DFT results

Formula; Space group; Functional; Remark; Result; experimental value
Br6 K2 Mn1 Pd1; P21/c; r2SCAN+U+rVV10; -; volume 28.1 Å^3/atom; -
HfRuSi; P-62m; PBE; -; heat of formation -0.92 eV/atom; -
Cl1 H2 I2 O1; C2; r2SCAN+D4; -; "calculated density 3.62 g/cm^3; energy above the lowest-energy combination of other phases 40 meV per atom; DOS at EF 0.06 per eV per atom"; -
Ni1 Sb6 Ti2; I4/m; r2SCAN; -; "calculated density 7.71 g/cm^3; E_coh 3.43 eV/atom; DOS at EF 0.59 per eV per atom"; -
Fe1 Na1 O2; I-42d; r2SCAN+U+rVV10; -; heat of formation -1.76 eV/atom; Na2Fe2O4 (phase not stated): formation enthalpy -1330.5 kJ/mol (298 K)
Cr2 Pd1 Se4; Fd-3m; r2SCAN; -; heat of formation -0.64 eV/atom; -
O6 Ra2 Sr1 Te1; Fm-3m; r2SCAN; -; heat of formation -2.51 eV/atom; -
Mn2 Rh4 S5 Se3; R3m; r2SCAN; -; theoretical minimum direct energy gap 0.74 eV; -
Fe3Ir4Si; P-3m1; r2SCAN; the magnetic order is undecided; total magnetic moment per atom 0.10 μB per atom; -
La5Cu3O11; P4/mmm; PBE; -; "calculated density 6.68 g/cm^3; E_coh 5.89 eV/atom; DOS at EF 0.18 per eV per atom"; -
Au1 Gd1 Si1; P-6m2; r2SCAN; -; "calculated density 9.95 g/cm^3; energy above the lowest-energy combination of other phases 11 meV per atom; E_coh 4.91 eV/atom; DOS at EF 0.38 per eV per atom"; -
Bi1 La1 O2 Se1; I4mm; HSE06+D3; -; "theoretical minimum direct energy gap 2.65 eV; calculated density 8.26 g/cm^3; energy above the lowest-energy combination of other phases 18 meV per atom"; -